When NbMo2CN2 (P3m1) is calculated with optB88-vdW, the DOS within ~0.2 eV of E_F is 0.333 states/eV per atom.
When VMoN2 (P63/mmc) (on the lattice of MnMoN2) is calculated with revPBE, the DOS within ~0.2 eV of E_F is 0.429 states/eV per atom.
When ScTaSe2Te2 (P-6m2) is calculated with WC, the DOS within ~0.2 eV of E_F is 0.888 states/eV per atom.
We ran DFT (PBEsol) on MnFeCoNi5 (Pmm2) (+1% biaxial strain in the (001) plane) and found that its DOS within ~0.2 eV of E_F is 0.831 states/eV per atom, its spin polarisation near the Fermi level is -14.31 %, its maximum local spin moment is 3.115 Bohr magnetons, its E_strained − E_unstrained is 1.582 meV/atom and its average in-plane stress (tensile positive) is 2.406 GPa.
We ran DFT (PBEsol) on CoP (Pnma) and found that its DOS within ~0.2 eV of E_F is 0.516 states/eV per atom.
When TiNiSb (F-43m) is calculated with rSCAN, the DOS within ~0.2 eV of E_F is 0.935 states/eV per atom and the ⟨v_F⟩ is 2.761 10⁵ m/s.
When Li2AgSn (F-43m) is calculated with DFT (PBE), the DOS within ~0.2 eV of E_F is 0.273 states/eV per atom, the ⟨v_F⟩ is 9.914 10⁵ m/s, the free-carrier plasma energy averaged over all directions is 6.390 eV and the ρ_0λ averaged over transport directions is 12.35 10⁻¹⁶ Ω m².
When PbOS (P4/nmm) (on the lattice of MoOS) is calculated with r²SCAN+rVV10, the DOS within ~0.2 eV of E_F is 0.463 states/eV per atom.